DFT results

- Fd-3m carbon(110) with an I4/mcm pentamolybdenum trisilicide (110) overlayer: r2SCAN+rVV10 shortest interatomic distance across the interface 1.84 Å
- I41/amd calcium chromate (100) with a P63/mmc AuSn(0001) overlayer: r2SCAN+rVV10 shortest interatomic distance across the interface 2.16 Å, interface dipole -0.742 eV
- P-6m2 TaN(10-10) on Pa-3 RuS2(100): r2SCAN+rVV10 shortest interatomic distance across the interface 2.74 Å, interface dipole 0.604 eV
- P-3m1 PtSe2(0001) on C2/c Nb2O5(001): r2SCAN+rVV10 shortest interatomic distance across the interface 2.87 Å, interface dipole -0.276 eV
- P-3m1 Ta2C(01-11) on C2/c CaGa4O7(110), fit 2: r2SCAN+rVV10 shortest interatomic distance across the interface 1.83 Å, interface dipole 0.575 eV
- R-3m RbYS2(10-14) with a Fm-3m gold(110) overlayer: r2SCAN+rVV10 shortest interatomic distance across the interface 2.42 Å, interface dipole 2.04 eV
- Fd-3m zinc gallate (100) with a Fm-3m magnesium oxide (100) overlayer: r2SCAN+rVV10 shortest interatomic distance across the interface 1.92 Å, interface dipole -1.42 eV
- F-43m boron arsenide (111)B with a Fm-3m calcium(111) overlayer: r2SCAN+rVV10 shortest interatomic distance across the interface 2.99 Å
- Fm-3m sodium bromide (110) with a P63/mmc manganese antimonide (10-10) overlayer: r2SCAN+rVV10 shortest interatomic distance across the interface 3.14 Å, interface dipole 1.00 eV
- R-3m bismuth telluride (0001) with a P-6m2 molybdenum monocarbide (10-11) overlayer: r2SCAN+rVV10 shortest interatomic distance across the interface 2.69 Å, interface dipole -0.390 eV
- Fd-3m magnesium aluminate (110) with a Fm-3m silver(110) overlayer: r2SCAN+rVV10 shortest interatomic distance across the interface 2.28 Å, interface dipole 0.367 eV
- Pbca zinc monoantimonide (010) with a Fm-3m aluminum(111) overlayer, lattice match 3: r2SCAN+rVV10 shortest interatomic distance across the interface 2.57 Å, interface dipole -0.272 eV